Calculated properties

3C-SiC (space group F-43m), Pb on C's site, charge +3, 3 unpaired electrons, no free-carrier scattering, 1e20 defects/cm³ / HSE06 (partly with r2SCAN force constants) + T-matrix and Boltzmann transport (remark: the same calculation in r2SCAN missed its lab check on dopants that give free carriers; leaves out scattering by the defect's spin or reorientation; from a small supercell, whose images affect the defect strongly) / average defect scattering rate of 2 THz phonons from mass contrast alone: 5.5 ns⁻¹ / average defect scattering rate of 3 THz phonons from mass contrast alone: 86 ns⁻¹ / average defect scattering rate of 4 THz phonons from mass contrast alone: 920 ns⁻¹ / average defect scattering rate of 6 THz phonons from mass contrast alone: 120 ns⁻¹ / average defect scattering rate of 8 THz phonons from mass contrast alone: 65 ns⁻¹ / average defect scattering rate of 12 THz phonons from mass contrast alone: 79 ns⁻¹
single Cd atom on freestanding 1T-HfSe$_{2}$ monolayer with two Se vacancies at nearest sites on opposite faces, activated state for permeation through the membrane / r2SCAN+rVV10 / d$_{⊥}$ from the sheet mid-plane: 0.13 Å / QTAIM charge of Cd: -0.15 e / Hirshfeld magnetic moment of Cd: 0.01 μB / N↑ − N↓: 0.0 μB / nearest-neighbor Cd–Hf distance: 2.71 Å / nearest-neighbor Cd–Se distance: 2.73 Å
amorphous 3:2:1 indium-gallium-zinc oxide, O atom (bonded to 2 In and 1 Ga; to 3 In and 1 Ga without the defect; 3.86 Å from the defect) at an O vacancy (charge 0; the missing O was bonded to 3 In; nearest metals In at 1.9 Å, In at 1.9 Å, In at 2.5 Å, In at 3.0 Å and Ga at 3.4 Å) / r²SCAN (remark: such values missed their lab check; a learned potential made the glass) / oxygen-17 quadrupolar coupling C_Q: 5.94 MHz / asymmetry η$_{Q}$ of the quadrupole coupling tensor: 0.42
borosilicate glass with four B to 15 Si (modelled as Si30B8O72), one N2 molecule, at one cell's bottleneck, in a ring of 6 Si, 2 B and 8 O atoms, centred 1.99 Å from the nearest atom of the undisturbed glass, closest contact N to O 2.64 Å / r2SCAN+rVV10 (remark: not checked against measurements; the glass is a bond-switching model) / activation energy for permeation, from the gas phase to the top of the easiest path through the glass: 0.70 eV / diffusion barrier (highest point on the lowest-barrier path through the glass, relative to the lowest-energy site): 1.00 eV / zero-point vibrational energy correction to the permeation barrier height: 0.04 eV
α-cristobalite SiO$_{2}$(101) slab with single (Q3) silanols at a coverage of 4.9 nm⁻², N atom (in C6H18N3Zr; bonded to 2 H and Zr; accepting an H bond from O) of the adsorbed product of the step O-Zr(NEtMe)3* + NH3 → O-Zr(NH2)(NEtMe)2* + HNEtMe (earlier: Zr(NEtMe)4 binds at O-H and loses NEtMe as HNEtMe), at a coverage of 0.61/nm² / r2SCAN ΔSCF on r2SCAN+rVV10 geometries (remark: its lab check passed, but had no case like this; the product may have lower forms) / N 1s BE (vs. E$_{vac}$ of the adsorbate-free surface, one-point calibration to experiment): 403.34 eV
Au (gold) (space group Fm$\bar{3}$m, #225), nitrogen interstitial defect, P_NH$_{3}$ = P_H$_{2}$ = 1 bar, solid solution only, compounds not considered / r²SCAN (remark: this method missed its lab check on heats of solution) / base-10 logarithm of the solid solubility of nitrogen at 100 °C in atoms per matrix atom: -59.5 / base-10 logarithm of the solid solubility of nitrogen at 400 °C in atoms per matrix atom: -32.3 / base-10 logarithm of the solid solubility of nitrogen at 800 °C in atoms per matrix atom: -19.4
the reaction Al(CH3)2Cl* → Al(CH3)Cl* + CH3* on Al/Rh-terminated RhAl(110) precovered with 11.9 F per nm², 1.01 nm² cell / rev-vdW-DF2 (remark: this method missed its lab check on clean surfaces' barriers; the layer has a lower arrangement that the search missed; the saddle has no imaginary mode on a rigid slab; the surface itself rearranges; the layer rearranges into a higher form than its reference, and a lower one may exist; may include a further rebuilding of the surface; any barrier to entering the layer is left out) / energy of the activated complex relative to the reactant in the gas phase: -1.67 eV
bixbyite diindium trioxide (space group Ia$\bar{3}$, #206), carbon at the oxygen position next to fluorine at the oxygen position, charge 0, spin 1/2, about C1 symmetry, nucleus: In with 4 O at 2.11 to 2.23 Å and 1 C at 2.17 Å, 2.17 Å from the atom with the most spin / PBEsol on HSE06 geometries (remark: this charge is never the stable one; the isotropic part lacks core polarization) / ¹¹⁵In isotropic hyperfine constant: 19.0 MHz / b(¹¹⁵In) (A∥ = a + 2b): 16.2 MHz
AlN (aluminium nitride), scandium at the aluminum position next to the aluminum vacancy, total magnetization (μB): 2 for q = +1, 3 for q = 0, metastable minimum for q = 0 / DD-r2SCAN (remark: the spin is unsure; may be a broken-symmetry spin state; the pair isn't bound at some charges; such values missed their lab check) / ΔE$_{rel}$ at q = +1, initial geometry q = 0: 0.68 eV / S$_{HR}$ in charge state +1, from the geometry of charge state 0: 13 / effective mode energy in charge state +1, one-dimensional +1/0 configuration coordinate: 42 meV / ΔE$_{rel}$ at q = 0, initial geometry q = +1: 0.53 eV / S$_{HR}$ in charge state 0, from the geometry of charge state +1: 10 / effective mode energy in charge state 0, one-dimensional +1/0 configuration coordinate: 40 meV
HfO$_{2}$:(Ca,Ta) in the polar Pca2₁ phase, on 6.25% and 12.5% of cation sites respectively, stress-free, Hf$_{26}$Ta$_{4}$Ca$_{2}$O$_{64}$ SQS supercell, one configuration / r2SCAN+rVV10 (remark: the atoms moved further after the cell was relaxed, which leaves some stress) / V/N$_{cation}$: 33.20 Å^3 / average polar distortion amplitude per anion, measured from the fluorite positions: 0.282 Å
bulk crystalline LiF (space group Fm-3m), etch reaction LiF(s) + 2 PEt3(g) → LiF(PEt3)2(g) / HSE06-D3(BJ)//r2SCAN+rVV10 (remark: only r2SCAN+rVV10 has a lab check's verdict) / overall ΔE per removed atom: 1.57 eV
Al$_{2}$O$_{3}$/As-terminated In$_{0.5}$Ga$_{0.5}$As(001), regular As-As bond with added F (charge -1; 0.2 Å into the In0.5Ga0.5As from the interface; nearest its centre are F at 2.2 Å, Ga at 3.1 Å and Al at 3.3 Å) in a stack / PBEsol on HSE06 geometries (remark: atoms' shifts narrowly missed their lab check; one small model of the interface; the alloy is an ordered stand-in; the passivant doesn't stay bonded at the defect) / defect-induced initial-state O 1s core-level shift for one atom 4.0 Å from the defect center: -0.38 eV / defect-induced initial-state As 3d core-level shift for one atom 4.1 Å from the defect center: -0.42 eV / defect-induced initial-state O 1s core-level shift for one atom 4.2 Å from the defect center: -1.02 eV / defect-induced initial-state Ga 2p core-level shift for one atom 4.3 Å from the defect center: -0.21 eV / defect-induced initial-state Al 2p core-level shift for one atom 4.7 Å from the defect center: -0.59 eV / defect-induced initial-state O 1s core-level shift for one atom 4.8 Å from the defect center: -0.07 eV
diamond-cubic Ge (space group Fd-3m), interstitial Cr, at the measured lattice, charge +1, spin 5/2, about Td symmetry, nucleus: Ge with 4 Ge at 2.43 to 2.51 Å and 1 Cr at 2.58 Å, 2.58 Å from the atom with the most spin, mean of 4 alike / PBEsol on HSE06 geometries (remark: the isotropic part lacks core polarization) / isotropic ⁷³Ge hyperfine constant: 2.34 MHz / uniaxial part (A∥ − A$_{iso}$)/2 of the Ge-73 hyperfine tensor: 0.37 MHz
CH$_{3}$CH$_{2}$OH/Ru(0001) precovered with dmbd at a density of 1.3 nm⁻², 1.59 nm² cell, dmbd: 2,3-dimethylbutadiene / r2SCAN+rVV10//rev-vdW-DF2 (remark: the same calculation in rev-vdW-DF2 missed its lab check on clean surfaces; the clean surface's cell may differ in width) / change in adsorption energy relative to the clean surface (positive = weaker binding): 0.10 eV
bare m-HfO$_{2}$($\bar{1}$11) surface, Al atom (bonded to 3 Cl, and to O of the surface) of intact adsorbed AlCl3, at a coverage of 0.76/nm² / r2SCAN ΔSCF on r2SCAN+rVV10 geometries (remark: not checked against measurements) / ΔBE(Al 2p3/2) vs. gas-phase AlCl$_{3}$ (reference Al bonded to 3 Cl): -2.70 eV / Al 2p3/2 BE shift, initial-state part (reference: Al bonded to 3 Cl in gas-phase AlCl$_{3}$): -1.44 eV / screening contribution to the Al 2p3/2 binding energy shift with respect to Al bound to 3 Cl atoms in gaseous AlCl$_{3}$: -1.26 eV
gas-phase ion-pair formation e⁻ + Ti(OMe)3(OSiMe3) → Ti(OMe)3⁺ + OSiMe3⁻ + e⁻ / r2SCAN-D4//ωB97X-D3(BJ) (remark: not checked against measurements) / 0 K thermochemical threshold energy: 8.51 eV